DFT results

RPBE//r2SCAN+rVV10 run on Ge(111) bearing one Cl per top Ge atom, following adsorption of 3.2 Cl per nm², removal of one surface atom as GeCl3(g), periodic surface cell, 1.25 nm² in area (remark: not checked against measurements; a rebuilt layer, which a real surface needn't reach; an upper bound) finished: ΔE_rem (minimum over sites found, any ligands supplied by the surface) = 1.14 eV